crystal & case & theory & remark & result \\
\hline
clean Ru(0001) surface & reaction Hf(NMe2)4 → C8H23HfN4* + H* (by C-H scission; Hf(NMe2)4 = tetrakis(dimethylamido)hafnium) at a full inhibitor layer of butanal (bound by butanal → C4H7O* + ½ H2; 3.8 per nm²), surface cell area 1.57 nm² & optB88-vdW//r2SCAN+rVV10 & not checked against measurements & transition-state energy referenced to the reactants at infinite separation 0.42 eV; reaction barrier from the adsorbed state 1.36 eV; change in transition-state energy due to the inhibitor (inhibited − uninhibited, most favorable site on each) 3.14 eV \\
clean (100) surface of TiN & reaction RuCp2 → C10H9Ru* + H* (by C-H scission, with the H going to the surface's N; RuCp2 = bis(cyclopentadienyl)ruthenium) at a full inhibitor layer of butanethiol (bound by BuSH → C4H9S* + ½ H2; 5.6 per nm²), less one molecule per cell,, surface cell area 1.78 nm² & optB88-vdW//r2SCAN+rVV10 & not checked against measurements; a higher saddle may lie on the way; an unconfirmed saddle; other bonds change too; the reference layer relaxed to a lower form & transition-state energy referenced to the reactants at infinite separation 3.23 eV; reaction barrier from the adsorbed state 3.90 eV; change in transition-state energy due to the inhibitor (inhibited − uninhibited, most favorable site on each) 2.92 eV \\
amorphous Al$_2$O$_3$ with 7.2×10¹⁴ OH/cm² & reaction O-H* + Hf(NMe2)4 → O-Hf(NMe2)3* + HNMe2 (Hf(NMe2)4 = tetrakis(dimethylamido)hafnium) at a full inhibitor layer of aniline (bound by aniline + OH* → C6H6N* + H2O; 4.5 per nm²), less one molecule per cell,, surface cell area 1.11 nm² & rev-vdW-DF2//r2SCAN+rVV10 & not checked against measurements; from a constrained structure, not a true saddle; one patch of a glass that a learned potential made; the slab has a lower form & transition-state energy referenced to the reactants at infinite separation 4.05 eV; reaction barrier from the adsorbed state 4.67 eV \\
clean W(110) surface & reaction [C2H5O]* + Mo(NtBu)2(NMe2)2 → NMe2* + [C2H5O]Mo(NtBu)2(NMe2) (Mo(NtBu)2(NMe2)2 = bis(tert-butylimido)bis(dimethylamido)molybdenum) at a full inhibitor layer of ethanol (bound by EtOH → C2H5O* + ½ H2; 6.7 per nm²), surface cell area 1.48 nm² & r2SCAN+rVV10 & not checked against measurements; a higher saddle may lie on the way; an inhibitor lifts off the surface, over an unknown barrier; from a constrained structure, not a true saddle & transition-state energy referenced to the reactants at infinite separation 1.99 eV; reaction barrier from the adsorbed state 2.80 eV \\
amorphous Ta$_2$O$_5$ with 4.7×10¹⁴ OH/cm² & reaction [C2H3O2]H* + Ru(EtCp)2 → [C2H3O2]Ru(EtCp)* + EtCpH (Ru(EtCp)2 = bis(ethylcyclopentadienyl)ruthenium) at a full inhibitor layer of acetic acid (bound by AcOH + OH* → C2H3O2* + H2O; 3.9 per nm²), less one molecule per cell,, surface cell area 1.27 nm² & ωB97M-V//r2SCAN+rVV10 & not checked against measurements; from a constrained structure, not a true saddle; one patch of a glass that a learned potential made; the slab has a lower form & transition-state energy referenced to the reactants at infinite separation 1.10 eV; reaction barrier from the adsorbed state 2.68 eV \\
amorphous SiO$_2$ with 4.1×10¹⁴ OH/cm² & reaction O-[C5H13O2Si]* + MoO2Cl2 → O-MoOCl2(O[C5H13O2Si])* at a full inhibitor layer of trimethoxy(propyl)silane (bound by Si(nPr)(OMe)3 + H* → SiC5H13O2* + CH4O; 2.8 per nm²), surface cell area 1.45 nm² & optB88-vdW//r2SCAN+rVV10 & not checked against measurements; one patch of a glass that a learned potential made; the slab has a lower form & transition-state energy referenced to the reactants at infinite separation 0.75 eV; reaction barrier from the adsorbed state 1.25 eV; reaction energy from the separated reactants to the adsorbed products -0.30 eV \\
amorphous TiO2 with 4.1 OH per nm² & reaction [C5H6N]* + Ru(tmm)(CO)3 → [C5H6N]Ru(tmm)(CO)2* + CO (Ru(tmm)(CO)3 = tricarbonyl(trimethylenemethane)ruthenium) at a full inhibitor layer of pyridine (bound by pyridine + H* → C5H6N*; 1.4 per nm²), less one molecule per cell,, 1.46 nm² cell & HSE06-D3(BJ)//r2SCAN+rVV10 & not checked against measurements; an unconfirmed saddle; one patch of a glass that a learned potential made & transition-state energy referenced to the reactants at infinite separation 1.30 eV; reaction barrier from the adsorbed state 2.08 eV \\
amorphous SiBCN with 8 at.% H (Si$_{28}$B$_{24}$N$_{54}$C$_8$H$_{10}$ model) & reaction B-C + H2 → B-H + H-C of one molecule with one B-C bond, at one representative 1.61 Å B–C bond, attacked B coordinated by 2 N and 1 C, leaving C by 1 B and 3 Si at 102°, 110° and 132° to that bond & PBE0-D3(BJ) on r2SCAN+rVV10 geometries & barely checked against measurements; the glass is a bond-switching model; other bonds change too; this glass's gap and easiest reactions may be those of defects; probably about 0.2 eV too low, to judge by coupled cluster on molecules & energy of the activated complex relative to the free gas and the bare glass 2.05 eV; activation energy relative to the molecule's lowest-energy state next to the bond 2.23 eV \\